Calculated properties

r2SCAN+rVV10 predicts that P42/nmc tetragonal HfO₂ containing 12.5% aluminum and 6.25% molybdenum on the metal sites (fully relaxed Hf₂₆Al₄Mo₂O₆₄ supercell, one special quasi-random structure) (remark: the tetragonal cell is distorted, and is tetragonal only on average) has an average Born effective charge of Al of 3.28 e, an average Born effective charge of Hf of 5.19 e, an average Born effective charge of Mo of 6.07 e and an average Born effective charge of O of -2.50 e.